| Crystal | Space group | Case | Functional | Remark | Result |
|---|---|---|---|---|---|
| monoclinic Ag1 La2 Ni1 | P2₁/m | neutral point defect Laᵢ, 32-atom simulation cell | vdW-DF2 | - | density of electronic states g(E) within roughly 0.4 eV on either side of the Fermi level 0.940 states/eV per atom |
| 2H-MoTe2 | P63/mmc | As substituting for Mo, 1 in 8 | rev-vdW-DF2 | - | substitution energy E_sub 2.81 eV |
| cubic Ag1 Mg2 Ni1 | Fm3̄m | neutral point defect V_Ni, 32-atom cell, chemical potentials of the pure elements | PBEsol | - | formation energy 0.23 eV |
| B2 iron monosilicide | - | point defect Hf_Fe, substituted fraction x = 1/16 | PET-OMat-S (machine-learned potential) | - | substitution energy E_sub 3.18 eV |
| Sr2SnGe2 | P4/mbm | neutral Sr interstitial, 30-atom cell, from the pure elements | BEEF-vdW | doubtful: it includes the strain energy of another functional's geometry | formation energy 2.16 eV |
| Mn5CoNi4 | P4/m | - | PBEsol+DMFT | - | max. long-lived d moment (PM state) 3.615 μ_B; instantaneous d-shell moment (maximum over sites) 3.752 μ_B |
| Al2PSb | I-42d | As substituting for Sb, 1 in 16 | r2SCAN | - | calculated width of the largest electronic gap close to EF 1.511 eV; calculated gap between the highest occupied and lowest unoccupied levels 1.511 eV |
| monoclinic Hf1 Se3 Sn1 | P2₁/m | - | N12-SX | - | calculated Eg 0.38 eV |